Simulation summary

Al2InB3SbAs5 [Cm] by WC (remark: doubtful: it includes the strain energy of another functional's geometry) → E_mix (ref. Al2InB3Sb6 and Al2InB3As6, both Cm) -35.56 meV per atom